With DFT-LDA, we obtain for SnSiO4(010) [Cmmm] (film thickness 6.4 Å) a surface energy γ of 1.28 J/m^2.
With LAK, we obtain for tetragonal ZrO2(100) (film thickness 10.8 Å) (remark: doubtful: it includes the strain energy of another functional's geometry) a surface energy γ of 1.29 J/m^2. Measurements on ZrO2 (tetragonal, P42/nmc) find a mean surface energy of 0.9 J/m² (nanostructure, surface enthalpy, nanocrystalline samples, area from XRD crystallite size, oxide melt solution calorimetry).
With PET-MAD-S 1.6 (machine-learned potential), we obtain for the (010) surface of niobium tungsten oxide (NbWO4) [Cmmm] (film thickness 3.5 Å) a surface energy γ of 1.58 J/m^2.
With DFT (PBE), we obtain for the (010) surface of hafnium molybdenum silicide (HfMoSi) [Pnma] (film thickness 5.2 Å) (remark: doubtful: it includes the strain energy of another functional's geometry) a surface energy γ of 2.64 J/m^2.